{"formula": "V-Ni-Al compound VNi3Al2", "sg": "P-3m1, trigonal", "xc": "GGA-PBE", "density [g/cm³]": 6.38, "cohesive energy [eV/atom]": 4.89, "states at Fermi level [per eV per atom]": 0.71}
{"formula": "Co-Rh-Zn compound CoRh2Zn", "sg": "P4/mmm, tetragonal", "xc": "r²SCAN", "density [g/cm³]": 10.39, "energy above competing phases [meV/atom]": 6, "cohesive energy [eV/atom]": 4.49, "states at Fermi level [per eV per atom]": 0.62}
{"formula": "Pd2ZrSn", "sg": "Fm-3m", "xc": "r²SCAN", "density [g/cm³]": 9.80, "energy above competing phases [meV/atom]": 47, "cohesive energy [eV/atom]": 5.04, "states at Fermi level [per eV per atom]": 0.41}
{"formula": "SrAuAs", "sg": "P63/mmc", "xc": "HSEsol", "density [g/cm³]": 8.29, "energy above competing phases [meV/atom]": -142}